formula	space group	theory	resistivity–mean free path product along the worst axis [×10⁻¹⁶ Ω m²]
ZrRh	Pnma	r2SCAN	26.5